Calculated properties

compound; space group; case; functional; hole effective mass (harmonic mean over directions) [m0]; strain-induced change in total energy [meV per atom]; half-trace of the in-plane stress tensor (compression negative) [GPa]
Ga3AlN4; P3m1; -0.5% biaxial strain in the (10-10) plane; DFT (PBEsol); 0.559; 0.696; -1.968